Dy₂Co₇B₃(0001) slab (P6/mmm), top layer DyCo₂, then 3 Co by DFT (r2SCAN) => work function 3.89 eV
CsCl-type ScMg(110) slab, top layer ScMg, then ScMg by DFT (r2SCAN) => work function 3.86 eV
orthorhombic MnFeP (Pnma), (100) surface, ending in Mn over Fe by DFT (r2SCAN) => work function 3.51 eV
Ca6Ag16N (Im-3m), (110) surface, ending in 2 Ca over Ag by DFT (r2SCAN) => work function 3.17 eV
DyCuSi(0001) slab (P6₃/mmc), top layer CuSi, then Dy by DFT (r2SCAN) => work function 5.05 eV
Ir₃Sn₇(100) slab (Im3̄m), top layer 2 Sn (out of IrSn₄), then 2 Sn by DFT (r2SCAN) => work function 4.46 eV
CaIr₃Si₇(112̄3) slab (R3̄c), top layer Si, then Si and 2 Si by DFT (r2SCAN) => work function 4.69 eV
Mg₂CrRh₅B₂(110) slab (P4/mbm), top layer MgRh₂, then B by DFT (r2SCAN) => work function 4.52 eV